Computed values

Formula; Space group; Theory; Result
orthorhombic RbGdZnTe3; Cmcm; r²SCAN+rVV10; "energy above hull 0.0 meV/atom; cohesive energy 3.65 eV/atom; density 5.60 g/cm³; formation energy with spin-orbit coupling -1.262 eV/atom"
monoclinic TaS5; P21/m; r²SCAN+rVV10; "permittivity at 633 nm (ε1) 9.1; permittivity at 633 nm (ε2) 6.3"